First-principles data

Within GW (G₀W₀@PBE), trigonal ordered Si0.5Ge0.5 (space group #156) is found to have a calculated minimum direct band gap of 1.473 eV.

orthorhombic Y2MnSbO7 (space group #74) was studied in PBE+U, where its magnetic moment equals 0.36 μB/atom.

Within DFT-PBE, CsCl-type LiAg (remark: doubtful) is found to have an average Fermi velocity of 8.958 10⁵ m/s.

Within LDA+U, tetragonal ordered Ba0.5Sr0.5TiO3 (space group #107) is found to have an average electron effective mass of 0.66 m_0.

trigonal Ti2Nb4C3 (space group #164) was studied in PET-OMat-S (machine-learned potential), where its elastic tensor component C44 equals 33.48 GPa, its Poisson's ratio (Hill) equals 0.346, its polycrystalline longitudinal sound velocity equals 6.261 km s⁻¹, its speed of sound (shear waves, polycrystal) equals 3.041 km s⁻¹ and its Debye temperature ΘD from the average sound velocity equals 422.4 K.

Within PET-OMat-S (machine-learned potential), rhombohedral Mo3Ru3Co (space group #160) (ε_biax = +1.5% in the (0001) plane) is found to have an average volume per atom of 14.5 Å³ per atom.

orthorhombic NbVO4 (space group #65) (+0.75% axial strain in the [001] direction) was studied in revTPSS, where its magnetic moment equals 0.33 μB/atom.

hexagonal AlBP2 (space group #187) (external pressure of 3 GPa) was studied in PBE+D3(BJ), where its average volume per atom equals 14.0 Å³ per atom.